Crystal; System; Functional; Average length of the stretching bonds [Å]
α-cristobalite SiO2(101) with 4.9 single silanols per nm²; band of the antisymmetric Si-O stretch of O bonded to two Si (one mode per cell) at the reacting site before the step O-SiMe3* + Al2Me6 → O-Al2Me5* + SiMe4 (earlier: SiMe3(NMe2) binds at O-H and loses NMe2 as HNMe2), 1.6 nm² cell; PBEsol; 1.637